## huntite-type LaFe3(BO3)4
GGA-PBE results
site magnetic moment (max.): 3.77 μ_B
saturation magnetisation μ_0M_s: 0.00 T
FM stabilisation energy against the most favourable competing order: -71 meV per magnetic atom

## CaReB4 in Cmmm
r²SCAN results
bulk modulus K: 209 GPa

## hexagonal KAg3Cu2S3 in P6_3/mcm
r2SCAN+rVV10 results
net magnetic moment μ: 0.00 μB/atom

## tetragonal Ba3Yb2O5Cl2 in I4/mmm
r2SCAN+rVV10 results
crystal density: 6.49 g cm⁻³
energy relative to the most stable decomposition products: -35 meV atom⁻¹
E_coh: 5.59 eV per atom

## orthorhombic TlHgBr3 in Pnma
HSE results
calculated Eg (direct): 2.02 eV

## cubic PtSbS in P2_13
r²SCAN results
crystal density: 9.52 g cm⁻³
energy relative to the most stable decomposition products: 28 meV atom⁻¹
E_coh: 4.17 eV per atom
density of states at the Fermi energy: 0.42 per eV per atom

## cubic MnTcF6 in Fm-3m
r2SCAN+U results
remark: the magnetic order is undecided
net magnetic moment μ: 0.00 μB/atom

## tetragonal KClO4 in P4_12_12
r²SCAN results
net magnetic moment μ: 0.00 μB/atom

## monoclinic Li2AgBiI6 in C2
r2SCAN+rVV10 results
crystal density: 5.10 g cm⁻³
E_coh: 2.54 eV per atom

## tetragonal K3Rh6Ge2Sb4 in I4/mmm
GGA-PBEsol results
net magnetic moment μ: 0.00 μB/atom

## tetragonal OsAlGe in P4mm
r²SCAN results
crystal density: 9.82 g cm⁻³
energy relative to the most stable decomposition products: 133 meV atom⁻¹
E_coh: 5.41 eV per atom
density of states at the Fermi energy: 0.31 per eV per atom

## tetragonal CsKI2Cl2 in I4mm
r2SCAN+rVV10 results
crystal density: 3.42 g cm⁻³
energy relative to the most stable decomposition products: 43 meV atom⁻¹
E_coh: 2.71 eV per atom

## Ti5CuAs3 in P63/mcm
GGA-PBE results
formation energy from the elements: -0.76 eV per atom

## orthorhombic ZrNb2Ni2B4 in Immm
r²SCAN results
formation energy from the elements: -0.72 eV per atom

## rhombohedral Ti6InPb in R-3m
r²SCAN results
crystal density: 6.85 g cm⁻³
E_coh: 4.26 eV per atom
density of states at the Fermi energy: 0.69 per eV per atom

## triclinic UNbO4Cl2 in P-1
r2SCAN+rVV10 results
crystal density: 5.03 g cm⁻³
energy relative to the most stable decomposition products: 3 meV atom⁻¹
E_coh: 6.17 eV per atom